First-principles data

r2SCAN gives BiCuF5 (C2/c) a size of the spin moment per copper atom with spin-orbit interaction included of 0.74 μ_B.
r2SCAN gives Fe2Rh3Pt4 (C2/m) a size of the spin moment per iron atom with spin-orbit interaction included of 3.43 μ_B and a size of the spin moment per platinum atom with spin-orbit interaction included of 0.27 μ_B.
r2SCAN gives Fr2EuP2O7 (C2/c) a size of the spin moment per europium atom with spin-orbit interaction included of 6.74 μ_B and a net spin moment with SOC of 6.98 μB per formula unit.
r2SCAN predicts that AuSb2O6 (P4_2/mnm) has a size of the spin moment per gold atom with spin-orbit interaction included of 0.44 μ_B.